Calculated properties

DFT-PBEsol predicts that Fe4GaGeIr2 (P-4m2) has a density of states within about 0.4 eV of the Fermi energy of 0.627 states/eV per atom, a spin polarisation in the vicinity of the Fermi level of -16.51 % and a maximum spin magnetic moment on a single atom of 2.816 μB.